Computed values

1. Au2AgSn4 (R-3m), at 4.5 GPa: DFT (PBEsol) volume 22 A^3/atom